Relaxed structures from a DFT study of a Ga vacancy near the interface of SiO2 on the polar faces of Al0.25Ga0.75N

They can include metastable forms and reference structures, such as a clean host or a free molecule. Learned potentials proposed many of the starting structures, and made any amorphous part.

A periodic cell (Al20Ga58H6N75O73Si33, charge +1), relaxed in r2SCAN:
265
Lattice="11.4786 0 0 -0.4415 11.4701 0 0.8757 -0.6175 24.9292" pbc="T T T"
N 8.514 7.144 0.507
N 2.331 8.818 0.452
N 4.651 11.052 0.582
N 9.437 4.133 0.686
N 6.267 4.874 0.748
N 3.324 5.698 0.721
N 0.192 6.426 0.711
N 5.441 7.921 0.688
N 1.064 3.374 0.847
N 10.78 9.54 0.849
N 1.911 0.404 0.867
N 10.406 1.111 0.926
N 7.258 1.888 0.868
N 4.164 2.675 0.945
N 7.812 10.322 0.868
Ga 10.323 7.689 1.234
Ga 4.122 9.29 1.215
Ga 3.774 0.83 1.308
Ga 11.188 4.679 1.339
Ga 8.06 5.375 1.257
Ga 1.954 7.016 1.268
Ga 7.246 8.502 1.304
Al 1.082 10.05 1.267
Ga 6.815 0.072 1.353
Ga 9.05 2.368 1.404
Ga 2.819 3.954 1.418
Al 5.05 6.158 1.371
Al 9.521 10.838 1.442
Al 0.624 1.638 1.456
Ga 5.939 3.15 1.494
N 8.082 5.421 3.247
N 10.326 7.7 3.22
N 4.154 9.213 3.219
N 1.145 9.967 3.192
N 6.817 0.069 3.308
N 3.765 0.837 3.286
N 0.666 1.626 3.323
N 11.217 4.669 3.29
N 5.053 6.201 3.274
N 2.021 6.998 3.26
N 7.21 8.463 3.258
N 9.498 10.776 3.318
N 9.022 2.379 3.355
N 5.95 3.185 3.409
N 2.85 3.98 3.355
Ga 1.988 0.308 3.871
Ga 10.373 1.1 3.94
Ga 4.16 2.637 3.937
Ga 1.08 3.413 3.945
Ga 9.441 4.184 3.92
Al 6.363 4.955 3.911
Al 3.312 5.729 3.898
Ga 0.219 6.459 3.87
Ga 8.567 7.196 3.881
Al 5.471 7.972 3.853
Al 2.431 8.751 3.871
Ga 10.836 9.482 3.861
Ga 7.713 10.254 3.903
Ga 4.614 11.005 3.914
Ga 7.253 1.855 3.958
N 1.981 0.319 5.822
N 6.382 4.949 5.81
N 3.3 5.736 5.804
N 8.598 7.207 5.843
N 5.479 8.011 5.768
N 2.469 8.736 5.8
N 10.842 9.488 5.821
N 10.379 1.081 5.887
N 7.244 1.818 5.899
N 4.157 2.638 5.88
N 1.054 3.416 5.882
N 9.505 4.179 5.875
N 0.265 6.421 5.859
N 7.693 10.284 5.867
N 4.651 10.996 5.886
Ga 9.032 2.365 6.448
Al 11.247 4.662 6.447
Al 2.017 6.984 6.401
Ga 10.382 7.713 6.435
Al 4.207 9.238 6.444
Al 6.829 0.059 6.454
Ga 3.737 0.83 6.464
Ga 0.68 1.601 6.489
Ga 5.941 3.162 6.469
Ga 2.832 3.949 6.459
Ga 8.138 5.422 6.494
Ga 5.076 6.234 6.487
Ga 7.25 8.476 6.458
Ga 1.125 10.013 6.467
Ga 9.497 10.745 6.458
N 11.252 4.627 8.345
N 2.065 6.984 8.296
N 6.846 0.066 8.353
N 3.695 0.884 8.412
N 9.028 2.34 8.376
N 5.899 3.197 8.425
N 2.853 3.924 8.409
N 10.396 7.715 8.401
N 7.258 8.427 8.419
N 4.279 9.219 8.364
N 1.137 10.084 8.444
N 9.521 10.715 8.426
N 0.712 1.563 8.451
N 8.101 5.381 8.462
N 5.15 6.243 8.483
Ga 0.292 6.423 8.85
Al 4.151 2.659 8.932
Ga 10.374 1.076 8.959
Ga 7.234 1.862 9.01
Ga 9.484 4.111 9.009
Ga 3.371 5.692 9.022
Ga 8.63 7.163 9.011
Ga 2.491 8.788 8.994
Ga 7.721 10.227 8.988
Ga 4.605 11.063 8.96
Al 2.011 0.349 9.109
Ga 1.093 3.367 9.081
Al 6.363 4.918 9.112
Al 5.554 8 9.14
Ga 10.884 9.472 9.082
N 4.088 2.725 10.771
N 0.431 6.392 10.761
N 10.334 1.046 10.874
N 7.281 2.05 10.906
N 9.517 4.01 10.947
N 2.341 8.732 10.883
N 7.747 10.073 10.93
N 4.588 11.164 10.857
N 3.368 5.744 11.013
N 8.802 7.006 10.997
N 2.011 0.382 11.081
N 1.021 3.297 11.089
N 6.328 4.928 11.072
N 5.728 8.13 11.104
Al 2.089 6.993 11.219
N 10.876 9.426 11.18
Ga 9.464 10.74 11.376
Ga 3.855 0.993 11.548
Al 9.032 2.27 11.548
Ga 11.248 4.695 11.488
Ga 10.574 7.504 11.519
Ga 5.812 3.053 11.569
Ga 8.165 5.229 11.596
Ga 7.583 8.264 11.588
Al 5.889 10.139 11.579
Al 0.554 1.483 11.663
Ga 2.832 3.921 11.661
Ga 5.083 6.341 11.822
Ga 1.275 10.03 11.773
O 5.017 1.95 13.026
O 10.866 5.927 12.95
O 6.317 10.736 13.117
O 11.521 0.875 13.237
H 2.861 3.896 13.185
O 9.153 2.077 13.253
O 8.372 5.205 13.391
O 1.644 9.725 13.522
O 7.868 8.748 13.582
O 4.997 6.254 13.653
Si 10.129 1.083 14.054
Si 9.774 5.505 14.097
H 8.49 8.201 14.102
Si 7.402 10.305 14.184
O 8.838 11.101 14.157
Si 5.112 2.283 14.63
O 3.116 7.78 14.594
O 6.22 3.491 14.732
Si 2.612 9.321 14.731
O 3.95 10.26 14.756
Si 4.056 6.502 14.947
O 10.312 4.298 14.99
O 9.656 6.863 15.012
O 3.656 2.708 15.189
O 3.005 5.269 15.175
O 5.622 1.011 15.475
O 10.509 1.69 15.499
O 1.119 3.351 15.618
O 6.561 10.258 15.559
Si 2.66 3.823 15.817
Si 5.049 10.891 15.765
Si 11.019 3.176 15.922
O 7.533 5.731 15.855
Si 6.94 4.193 16.01
O 1.857 9.481 16.143
Si 8.675 6.82 16.31
O 4.9 6.714 16.364
O 8.069 3.2 16.594
O 8.406 8.411 16.57
O 10.793 9.645 16.657
O 5.774 4.364 17.12
Si 0.794 9.388 17.329
O 4.568 10.599 17.271
O 2.856 3.906 17.394
Si 9.34 9.506 17.365
O 10.508 3.352 17.46
O 8.5 10.877 17.526
Si 5.433 5.858 17.673
O 9.311 6.279 17.684
Si 8.964 3.117 17.959
O 0.852 7.914 18.027
O 1.161 10.544 18.42
O 6.786 6.376 18.466
O 8.769 1.712 18.705
Si 5.193 -0.4 18.812
Si 8.322 0.171 18.84
Si 3.008 4.657 18.799
O 4.263 5.694 18.763
Si 8.292 5.865 18.901
O 9.731 9.065 18.874
O 6.739 0.026 18.954
O 8.43 4.255 18.994
O 4.312 0.943 19.059
O 1.699 5.562 19.096
Si 1.263 7.096 19.375
O 3.274 3.449 19.822
O 4.331 9.81 19.762
Si 1.523 -0.344 19.941
O 2.522 7.863 20.03
O 1.987 1.198 20.106
Si 3.478 1.874 20.11
Si 9.755 9.96 20.241
O 8.488 10.953 20.181
O 8.794 6.549 20.259
O 11.463 7.001 20.373
O 11.036 10.923 20.428
Si 3.199 9.153 20.733
O 2.052 10.283 20.919
Si 10.035 7.202 21.079
O 9.748 8.782 21.333
O 4.343 1.892 21.474
O 5.822 -0.255 22.055
O 3.649 8.676 22.226
O 10.031 6.478 22.549
Si 5.26 1.154 22.564
O 5.375 4.189 23.221
O 1.589 7.292 23.242
O 6.142 8.629 23.152
O 6.455 1.932 23.349
O 11.48 4.299 23.272
O 2.774 4.668 23.349
O 10.237 1.903 23.378
O 8.801 4.092 23.393
O 7.383 6.227 23.408
O 1.572 0.85 23.488
O 4.671 6.607 23.543
Ga 6.039 10.374 23.505
O 8.231 -0.581 23.565
Si 2.735 8.358 23.552
O 10.359 10.313 23.629
O 4.154 0.631 23.711
Ga 7.037 3.705 23.722
Ga 1.22 5.557 23.681
Si 8.935 6.713 23.711
O 8.699 8.301 23.654
O 2.026 9.833 23.71
Si 10.235 3.448 23.795
Si 4.222 5.061 23.847
Si 6.148 7.231 23.839
Ga 11.306 0.564 23.87
Si 2.745 -0.076 24.033
Si 8.883 9.839 24.024
H 8.1 1.24 24.771
H 1.969 2.745 24.75
H 11.598 9.015 24.757
H 5.136 2.094 24.859

A periodic cell (Al20Ga58H6N75O73Si33, charge +4, net moment 1 μB), relaxed in r2SCAN:
265
Lattice="11.4786 0 0 -0.4415 11.4701 0 0.8757 -0.6175 24.9292" pbc="T T T"
N 2.299 8.82 0.406
N 8.498 7.17 0.519
N 4.604 11.054 0.593
N 9.404 4.15 0.715
N 3.303 5.691 0.732
N 0.166 6.427 0.688
N 5.408 7.917 0.688
N 1.853 0.388 0.834
N 6.267 4.942 0.797
N 10.342 1.116 0.948
N 7.208 1.903 0.874
N 4.124 2.678 0.903
N 1.023 3.369 0.851
N 10.738 9.541 0.851
N 7.753 10.305 0.866
Ga 1.916 7.019 1.248
Ga 10.304 7.692 1.235
Ga 4.068 9.286 1.203
Ga 3.708 0.835 1.281
Ga 11.164 4.687 1.345
Ga 8.068 5.413 1.315
Ga 7.207 8.498 1.32
Al 1.041 10.037 1.258
Ga 6.774 0.08 1.358
Al 0.572 1.632 1.446
Ga 8.999 2.384 1.423
Ga 2.77 3.947 1.423
Al 5 6.185 1.417
Al 9.466 10.832 1.434
Ga 5.892 3.177 1.462
N 10.262 7.698 3.224
N 4.083 9.205 3.213
N 1.084 9.963 3.193
N 6.753 0.078 3.337
N 3.693 0.843 3.262
N 0.607 1.624 3.321
N 11.156 4.673 3.299
N 8.026 5.435 3.284
N 4.983 6.208 3.304
N 1.955 6.991 3.253
N 7.139 8.462 3.281
N 9.425 10.771 3.322
N 8.95 2.391 3.385
N 5.884 3.199 3.405
N 2.786 3.977 3.359
Ga 1.924 0.305 3.869
Ga 10.311 1.101 3.913
Ga 4.087 2.633 3.921
Ga 1.01 3.413 3.947
Ga 9.386 4.199 3.935
Al 6.299 4.97 3.922
Al 3.234 5.728 3.911
Ga 0.151 6.462 3.879
Ga 8.508 7.208 3.905
Al 5.396 7.976 3.869
Al 2.358 8.737 3.873
Ga 10.77 9.477 3.853
Ga 7.648 10.25 3.903
Ga 4.524 11 3.883
Ga 7.181 1.873 3.965
N 1.905 0.315 5.832
N 6.296 4.974 5.832
N 3.2 5.729 5.827
N 5.379 8.005 5.793
N 2.37 8.708 5.81
N 10.746 9.484 5.822
N 10.299 1.084 5.87
N 4.061 2.625 5.875
N 0.958 3.422 5.893
N 9.416 4.199 5.897
N 0.151 6.428 5.87
N 8.5 7.211 5.875
N 7.604 10.271 5.914
N 4.534 10.976 5.859
N 7.152 1.832 5.98
Al 6.688 0.028 6.373
Ga 9.007 2.39 6.423
Ga 5.801 3.217 6.426
Al 1.892 6.958 6.424
Ga 1.032 9.998 6.449
Ga 9.437 10.761 6.425
Ga 3.66 0.818 6.482
Ga 0.596 1.601 6.474
Ga 2.737 3.937 6.463
Al 11.156 4.679 6.472
Ga 8.053 5.435 6.541
Ga 4.964 6.232 6.515
Ga 10.279 7.719 6.473
Ga 7.137 8.439 6.46
Al 4.093 9.226 6.452
N 6.686 0.039 8.315
N 1.885 6.925 8.331
N 0.592 1.548 8.432
N 8.946 2.348 8.404
N 5.8 3.211 8.448
N 2.768 3.888 8.418
N 11.128 4.631 8.374
N 10.228 7.748 8.435
N 4.144 9.187 8.367
N 1.02 10.05 8.421
N 9.4 10.747 8.445
N 3.638 0.863 8.452
Ga 7.13 1.873 8.483
N 7.998 5.409 8.52
N 5.027 6.219 8.533
N 7.1 8.449 8.51
Ga 7.605 10.249 8.643
Ga 0.079 6.439 8.943
Ga 2.343 8.722 8.927
Al 1.904 0.321 9.023
Ga 10.28 1.077 9.027
Al 4.057 2.645 8.976
Ga 0.987 3.36 9.046
Ga 3.225 5.663 9.038
Ga 9.371 4.133 9.063
Ga 8.489 7.206 9.148
Ga 10.756 9.495 9.113
Ga 4.5 10.977 9.086
Al 6.279 4.926 9.16
Al 5.375 7.987 9.179
N 6.678 1.292 10.819
N 3.989 2.685 10.844
N 11.569 6.47 10.872
N 2.322 8.62 10.857
N 1.918 0.328 10.952
N 10.3 1.075 10.95
N 0.913 3.276 11.017
N 9.378 4.048 11.002
N 3.148 5.687 11.038
N 4.407 10.922 10.994
N 6.271 4.919 11.139
N 8.486 7.222 11.097
N 10.804 9.537 11.111
Al 1.815 6.918 11.212
N 5.331 8.069 11.193
Ga 3.739 0.872 11.352
N 7.542 1.552 11.454
Al 0.597 1.483 11.591
Ga 11.173 4.696 11.557
Ga 1.182 9.997 11.61
Ga 2.615 3.886 11.698
Al 3.884 9.314 11.677
Al 9.347 2.402 11.821
Ga 8.126 5.376 11.761
Ga 4.88 6.26 11.83
Ga 10.301 7.71 11.791
Ga 9.598 10.836 11.785
Ga 5.386 3.428 11.883
Ga 7.141 8.34 11.919
O 7.765 10.33 12.052
O 5.359 2.155 13.146
O 2.564 9.727 13.084
O 11.779 0.838 13.201
H 2.832 3.785 13.202
O 11.43 5.165 13.279
H 10.466 7.847 13.306
O 8.756 5.231 13.43
O 9.403 1.972 13.46
O 5.018 5.956 13.624
O 7.502 8.556 13.72
Si 7.778 10.139 13.8
O 9.308 10.889 13.903
Si 10.466 0.972 14.156
Si 10.148 5.247 14.26
O 3.602 7.883 14.554
Si 5.326 2.51 14.749
Si 3.007 9.376 14.664
O 4.234 10.411 14.801
O 6.504 3.619 14.867
O 6.806 10.838 14.86
Si 4.233 6.437 14.98
O 3.827 2.971 15.103
O 10.232 3.96 15.219
O 2.96 5.44 15.208
O 10.185 6.561 15.229
O 5.675 1.232 15.648
O 10.859 1.443 15.628
Si 5.834 -0.362 15.684
O 1.243 3.346 15.69
Si 2.741 3.945 15.814
O 1.878 9.468 15.797
O 7.852 5.674 15.968
Si 11.186 3.004 16.083
Si 7.239 4.176 16.198
O 5.127 6.584 16.348
Si 9.034 6.752 16.345
O 8.669 8.347 16.482
O 10.92 9.723 16.636
O 8.252 3.073 16.793
Si 0.952 9.369 17.15
O 5.193 10.587 17.194
O 6.046 4.334 17.286
O 3.083 3.987 17.357
Si 9.473 9.473 17.352
O 10.734 3.158 17.632
O 8.546 10.797 17.583
Si 5.664 5.843 17.74
O 9.545 6.315 17.817
O 1.025 7.905 17.877
Si 9.176 3.043 18.139
O 1.47 10.489 18.209
O 6.992 6.389 18.543
Si 5.444 -0.395 18.755
Si 3.201 4.719 18.771
O 4.448 5.761 18.791
O 9.869 8.981 18.844
O 4.471 0.914 18.862
O 8.997 1.644 18.898
Si 8.491 0.121 18.954
O 1.876 5.597 19.045
Si 8.497 5.871 18.979
O 8.668 4.256 19.099
O 6.91 0.093 19.172
Si 1.389 7.12 19.276
Si 1.698 -0.332 19.691
O 2.061 1.243 19.719
O 3.478 3.461 19.736
O 4.484 9.816 19.673
Si 3.561 1.857 19.849
O 2.599 7.95 19.951
Si 9.962 9.894 20.19
O 11.225 10.89 20.173
O 11.608 6.966 20.299
O 8.667 10.839 20.252
O 8.94 6.548 20.373
Si 3.307 9.218 20.645
O 2.234 10.429 20.778
Si 10.234 7.196 21.099
O 4.21 1.727 21.325
O 10.046 8.786 21.349
O 5.871 -0.281 22.061
O 3.65 8.741 22.191
Si 5.077 1.047 22.44
O 10.198 6.525 22.62
O 6.288 1.927 23.147
O 1.641 7.229 23.164
O 6.098 8.608 23.16
O 5.409 3.992 23.345
O 11.557 4.197 23.305
O 10.117 1.906 23.438
O 8.899 4.223 23.375
O 2.798 4.585 23.357
O 7.414 6.196 23.423
O 1.48 0.861 23.499
O 4.766 6.46 23.47
Si 2.692 8.38 23.475
O 8.174 -0.578 23.597
O 4.06 0.552 23.636
O 8.654 8.291 23.594
O 1.906 9.81 23.648
Ga 5.996 10.344 23.557
Ga 1.246 5.519 23.654
Si 9.016 6.726 23.703
O 10.307 10.314 23.659
Si 10.255 3.451 23.826
Ga 7.15 4.193 23.778
Si 6.145 7.218 23.848
Ga 11.218 0.573 23.881
Si 4.232 4.973 23.871
Si 2.634 -0.107 23.999
Si 8.83 9.826 24.016
H 8.099 1.254 24.777
H 5.072 2.118 24.816
H 1.92 2.748 24.754
H 11.552 9.019 24.758

A periodic cell (Al20Ga58H6N75O73Si33, charge +2, net moment 1 μB), relaxed in r2SCAN:
265
Lattice="11.4786 0 0 -0.4415 11.4701 0 0.8757 -0.6175 24.9292" pbc="T T T"
N 2.285 8.816 0.427
N 8.469 7.15 0.5
N 4.599 11.038 0.599
N 9.377 4.131 0.695
N 3.267 5.692 0.721
N 0.135 6.428 0.696
N 5.399 7.895 0.692
N 1.859 0.394 0.84
N 1.004 3.37 0.848
N 6.215 4.862 0.75
N 10.734 9.537 0.845
N 10.345 1.109 0.946
N 7.197 1.874 0.887
N 4.105 2.669 0.948
N 7.755 10.29 0.864
Ga 8.002 5.378 1.246
Ga 1.895 7.013 1.247
Ga 10.267 7.686 1.225
Ga 4.067 9.266 1.197
Ga 3.713 0.822 1.295
Ga 11.128 4.68 1.328
Ga 7.191 8.48 1.305
Al 1.036 10.041 1.251
Ga 6.767 0.054 1.356
Al 0.571 1.629 1.445
Ga 8.987 2.368 1.408
Ga 2.756 3.95 1.414
Al 4.991 6.14 1.371
Al 9.463 10.827 1.431
Ga 5.879 3.143 1.497
N 10.243 7.692 3.22
N 4.073 9.191 3.217
N 1.071 9.957 3.192
N 6.745 0.057 3.332
N 3.688 0.827 3.279
N 0.597 1.616 3.322
N 11.135 4.663 3.29
N 8.003 5.418 3.253
N 4.972 6.187 3.282
N 1.938 6.983 3.256
N 7.129 8.451 3.274
N 9.416 10.765 3.322
N 8.941 2.378 3.369
N 5.873 3.177 3.425
N 2.771 3.969 3.359
Ga 10.758 9.469 3.849
Ga 1.915 0.297 3.868
Ga 10.297 1.098 3.915
Ga 4.076 2.623 3.927
Ga 0.996 3.41 3.938
Ga 9.361 4.185 3.922
Al 6.285 4.952 3.914
Al 3.226 5.719 3.898
Ga 0.133 6.452 3.867
Ga 8.488 7.185 3.885
Al 5.385 7.955 3.851
Al 2.348 8.728 3.867
Ga 7.637 10.236 3.901
Ga 4.523 10.984 3.888
Ga 7.176 1.853 3.962
N 1.894 0.306 5.829
N 6.287 4.954 5.828
N 3.193 5.723 5.817
N 5.372 7.99 5.783
N 2.363 8.701 5.808
N 10.737 9.476 5.821
N 10.282 1.081 5.876
N 7.147 1.817 5.935
N 4.059 2.617 5.88
N 0.949 3.415 5.884
N 9.401 4.179 5.893
N 0.141 6.418 5.864
N 8.489 7.199 5.864
N 7.594 10.265 5.916
N 4.536 10.966 5.864
Al 6.687 0.044 6.394
Ga 8.959 2.369 6.45
Ga 5.821 3.179 6.445
Ga 2.731 3.929 6.45
Al 1.884 6.949 6.416
Al 4.093 9.217 6.447
Ga 1.024 9.99 6.445
Ga 9.426 10.755 6.423
Ga 3.656 0.807 6.474
Ga 0.583 1.595 6.467
Al 11.142 4.665 6.46
Ga 8.042 5.421 6.531
Ga 4.96 6.216 6.504
Ga 10.267 7.707 6.463
Ga 7.129 8.432 6.451
N 6.682 0.037 8.319
N 1.882 6.92 8.327
N 3.635 0.851 8.437
N 0.595 1.542 8.422
N 8.926 2.334 8.42
N 5.79 3.202 8.437
N 2.755 3.888 8.401
N 11.127 4.625 8.362
N 10.223 7.738 8.43
N 4.142 9.176 8.363
N 1.016 10.042 8.416
N 9.394 10.739 8.447
N 7.993 5.402 8.512
N 5.022 6.214 8.524
N 7.097 8.441 8.504
Ga 7.593 10.247 8.645
Ga 7.112 1.845 8.747
Ga 0.077 6.43 8.936
Ga 2.343 8.717 8.923
Al 1.909 0.315 9.016
Ga 10.282 1.075 9.023
Al 4.041 2.639 8.951
Ga 0.984 3.353 9.044
Ga 3.224 5.653 9.032
Ga 9.372 4.125 9.054
Al 6.27 4.914 9.144
Ga 8.482 7.197 9.142
Ga 10.752 9.487 9.104
Ga 4.506 10.973 9.086
Al 5.373 7.976 9.176
N 6.751 1.792 10.769
N 3.929 2.679 10.814
N 1.937 0.317 10.937
N 10.355 1.063 10.942
N 11.582 6.472 10.867
N 2.328 8.62 10.858
N 0.917 3.272 11.012
N 9.417 4.07 10.987
N 3.155 5.68 11.035
N 4.425 10.92 10.985
N 6.266 4.891 11.127
N 8.483 7.216 11.095
N 10.805 9.527 11.102
Al 1.829 6.915 11.201
N 5.334 8.05 11.192
Ga 3.764 0.866 11.356
Ga 11.19 4.697 11.55
Al 0.629 1.471 11.59
N 7.592 1.887 11.575
Ga 1.185 10.001 11.601
Ga 5.468 3.262 11.743
Ga 2.629 3.874 11.699
Ga 8.125 5.351 11.74
Al 3.897 9.319 11.659
Ga 9.595 10.839 11.75
Al 9.387 2.401 11.789
Ga 4.898 6.212 11.828
Ga 10.303 7.704 11.777
Ga 7.139 8.339 11.918
O 7.765 10.353 12.034
O 5.237 2.127 13.135
O 2.571 9.741 13.089
O 11.87 0.794 13.207
H 2.762 3.797 13.213
O 11.426 5.16 13.28
H 10.468 7.842 13.292
O 9.574 2.047 13.441
O 8.747 5.227 13.421
O 5.019 6.013 13.64
O 7.511 8.594 13.716
Si 7.784 10.181 13.776
O 9.317 10.928 13.88
Si 10.549 0.98 14.136
Si 10.139 5.245 14.247
O 3.56 7.897 14.59
Si 5.288 2.512 14.717
Si 3.008 9.403 14.669
O 6.484 3.612 14.828
O 4.259 10.409 14.807
O 6.822 10.871 14.857
Si 4.228 6.466 14.988
O 3.808 2.979 15.128
O 10.222 3.987 15.247
O 2.971 5.456 15.246
O 10.172 6.572 15.205
O 5.662 1.251 15.638
O 10.903 1.448 15.625
Si 5.848 -0.338 15.684
O 1.233 3.386 15.712
Si 2.74 3.96 15.839
O 1.899 9.528 15.823
O 7.837 5.688 15.944
Si 11.181 3.016 16.085
Si 7.216 4.185 16.157
Si 9.029 6.756 16.326
O 5.127 6.627 16.355
O 8.695 8.357 16.494
O 10.949 9.75 16.652
O 8.227 3.089 16.776
O 6.024 4.352 17.245
Si 0.982 9.412 17.18
O 5.216 10.625 17.201
O 3.077 3.972 17.385
Si 9.503 9.482 17.361
O 10.711 3.148 17.633
O 8.57 10.801 17.594
Si 5.657 5.856 17.727
O 9.541 6.299 17.792
O 1.047 7.941 17.898
Si 9.148 3.05 18.123
O 1.495 10.538 18.241
O 6.99 6.395 18.522
Si 5.466 -0.41 18.783
Si 3.21 4.711 18.794
O 4.451 5.762 18.787
O 4.52 0.912 18.931
O 8.959 1.654 18.887
O 9.912 9.001 18.853
Si 8.513 0.114 18.969
O 1.881 5.596 19.045
Si 8.492 5.878 18.962
O 8.65 4.261 19.089
O 6.942 0.03 19.213
Si 1.399 7.121 19.288
O 4.495 9.772 19.647
Si 1.761 -0.316 19.75
O 3.51 3.47 19.768
O 2.163 1.245 19.868
Si 3.67 1.874 19.965
O 2.615 7.932 19.961
Si 10.016 9.906 20.207
O 11.277 10.906 20.207
O 8.937 6.58 20.335
O 11.607 6.948 20.298
O 8.729 10.863 20.262
Si 3.346 9.188 20.664
O 2.274 10.393 20.809
Si 10.229 7.188 21.101
O 10.086 8.784 21.349
O 4.44 1.841 21.38
O 5.774 -0.314 22.087
O 3.678 8.673 22.186
Si 5.259 1.128 22.551
O 10.14 6.486 22.596
O 5.329 4.14 23.246
O 1.586 7.289 23.198
O 6.138 8.613 23.184
O 6.454 1.898 23.348
O 11.468 4.251 23.297
O 2.733 4.67 23.345
O 10.161 1.891 23.399
O 8.77 4.103 23.391
O 7.392 6.227 23.393
O 1.514 0.858 23.492
O 4.667 6.577 23.528
Si 2.723 8.369 23.489
Ga 6.007 10.351 23.536
O 8.191 -0.579 23.592
O 8.714 8.306 23.578
O 2.02 9.847 23.64
O 4.098 0.682 23.681
Ga 7.008 3.679 23.711
Ga 1.176 5.562 23.657
Si 8.949 6.718 23.679
O 10.325 10.32 23.662
Si 10.192 3.439 23.799
Si 4.184 5.044 23.841
Si 6.138 7.201 23.836
Ga 11.255 0.572 23.882
Si 2.707 -0.064 23.997
Si 8.845 9.829 24.014
H 8.036 1.225 24.789
H 1.907 2.744 24.75
H 11.546 9.013 24.752
H 5.068 2.093 24.861
